rhombohedral CaAgIn<sub>2</sub> in R3m / HSE (remark: without LO-TO splitting) / maximum zone-center phonon frequency (no LO-TO splitting): 166 cm⁻¹
hexagonal Sc<sub>2</sub>MoB<sub>6</sub> in P6/mmm / PET-OMAD-S (machine-learned potential) (remark: without LO-TO splitting) / maximum zone-center phonon frequency (no LO-TO splitting): 868 cm⁻¹
Fe6ZnGe in P4/mmm, -0.8% biaxial strain in the (001) plane / r²SCAN (remark: without LO-TO splitting) / maximum zone-center phonon frequency (no LO-TO splitting): 311 cm⁻¹
rhombohedral ordered GaP<sub>0.125</sub>As<sub>0.875</sub> in R3m / GGA-PBEsol (remark: without LO-TO splitting) / maximum zone-center phonon frequency (no LO-TO splitting): 359 cm⁻¹
orthorhombic CSe<sub>2</sub> (carbon diselenide) in Cmce / PET-OMAD-S+D3(BJ) (machine-learned potential) (remark: doubtful: it relaxed to a cell whose proportions differ from the given one's by over 8%; without LO-TO splitting) / maximum zone-center phonon frequency (no LO-TO splitting): 1287 cm⁻¹
rhombohedral Hg<sub>7</sub>S<sub>4</sub>Se<sub>3</sub> in R3m / PET-OMat-S (machine-learned potential) (remark: without LO-TO splitting) / maximum zone-center phonon frequency (no LO-TO splitting): 257 cm⁻¹
orthorhombic C<sub>4</sub>N<sub>6</sub> in Cmce, at 2 GPa / r2SCAN+D3(BJ) (remark: without LO-TO splitting) / maximum zone-center phonon frequency (no LO-TO splitting): 2354 cm⁻¹
trigonal PtTi<sub>2</sub>S<sub>3</sub>Se<sub>3</sub> in P3m1 / r2SCAN+rVV10 (remark: without LO-TO splitting) / maximum zone-center phonon frequency (no LO-TO splitting): 356 cm⁻¹
orthorhombic tungsten phosphide, (001) biaxial strain, ε<sub>∥</sub> = +4.5%, ε<sub>⊥</sub> = 0 / HSE (remark: without LO-TO splitting) / maximum zone-center phonon frequency (no LO-TO splitting): 390 cm⁻¹
tetragonal Rb<sub>2</sub>SeI<sub>4</sub> in I4/mmm / SevenNet-0 (machine-learned potential) (remark: without LO-TO splitting) / maximum zone-center phonon frequency (no LO-TO splitting): 146 cm⁻¹
cubic ordered CoGa<sub>0.5</sub>Al<sub>0.5</sub> in Fm-3m / r²SCAN (remark: without LO-TO splitting) / maximum zone-center phonon frequency (no LO-TO splitting): 348 cm⁻¹
tetragonal MgInAlSe<sub>4</sub> in I-4, under biaxial strain of +0.5% in the (110) plane / r²SCAN (remark: without LO-TO splitting) / maximum zone-center phonon frequency (no LO-TO splitting): 364 cm⁻¹
orthorhombic In<sub>4</sub>Ga<sub>2</sub>P<sub>3</sub>Bi<sub>3</sub> in Pmm2 / PET-MAD-S 1.6 (machine-learned potential) (remark: without LO-TO splitting) / maximum zone-center phonon frequency (no LO-TO splitting): 314 cm⁻¹
rhombohedral AlGa<sub>5</sub>N<sub>6</sub> in R3 / GFN1-xTB (tight binding) (remark: without LO-TO splitting) / maximum zone-center phonon frequency (no LO-TO splitting): 500 cm⁻¹
tetragonal NaAgCdSiO<sub>4</sub> in I-4 / GGA-PBEsol (remark: without LO-TO splitting) / maximum zone-center phonon frequency (no LO-TO splitting): 848 cm⁻¹
cubic RhAuCu<sub>4</sub> in F-43m / GGA-PBEsol (remark: without LO-TO splitting) / maximum zone-center phonon frequency (no LO-TO splitting): 383 cm⁻¹